We ran HSE06@PBE on a nanosheet of monoclinic In2TeSe [Cm] (layer number N = 1) and found that its electron affinity χ is 3.96 eV.